(N,N'-diisopropylacetamidinato)copper dimer adsorbed on α-cristobalite SiO2(101) with 4.9 single silanols per nm², coverage 0.61 per nm², intact by HSE06-D3//r²SCAN+rVV10 (remark: the same calculation in r2SCAN+rVV10 missed its lab check) → adsorption energy E_ads (negative = exothermic) -1.75 eV